Computed values

Crystal; Symmetry; System; Functional; Theoretical energy gap [eV]
lead(II) zirconate (PbZrO3); Amm2; -; hybrid DFT (HSE06); 3.70
Mg3TiRh4; P4/mmm; [001] axis strained uniaxially by +2.4%; PBEsol+DMFT; 0.00
Zn2Ge2PAs3; P1; [100] axis strained uniaxially by +2%; SCAN+rVV10; 0.00
W2Mo2Se3Te5; Cm; -; evGW0@r2SCAN; 1.27
A-site-ordered perovskite SrCu3Sn4O12; -; -; hybrid DFT (HSE06); 3.08
Zn5SeTe4; I-4; -; HSE06@PBE; 2.16
CH7N7O4; Pc; -3% biaxial strain in the (001) plane, other dimensions held; HISS; 4.04
SrAu4In2; I4/mmm; -; hybrid DFT (HSE06); 0.00
Mg2ZrSnN4; P2/m; -; PBE0; 3.37
TaCoAg; Cmcm; [010] axis strained uniaxially by +1.6%; TASK; 0.00
NaLaIn2I6; R3; -; DFT (r2SCAN); 2.77
Fe3Pt2PdNi6; Pmm2; -; hybrid DFT (HSE06); 0.00